Computed values

1. Tm3S4 (Cmmm): r2SCAN meta-GGA λ⟨ω²⟩ (r2SCAN) 125 meV², Allen–Dynes logarithmic average frequency 17.0 meV
2. Hf8C2O (C2/m): r2SCAN meta-GGA λ⟨ω²⟩ (r2SCAN) 224 meV², logarithmic average phonon frequency ω_log in r2SCAN 14.1 meV